Calculated properties

PET-MAD (a learned potential) predicts that a Σ11(113) grain boundary in Rh with substitutional S at the loose site has a ΔE_seg per defect of -1.07 eV, an E_GB of -0.997 J m⁻² and a GB excess volume of 1.19 Å.